Simulation summary

Task: estimate the r2SCAN + SOC result for Cs₂AgCrCl₆ double perovskite [Fm3̄m].
Answer: orbital moments (spins along c, Ag) 0.004 μB, orbital moments (spins along c, Cr) -0.022 μB, orbital moments (spins along a, Ag) 0.000 μB and orbital moments (spins along a, Cr) -0.022 μB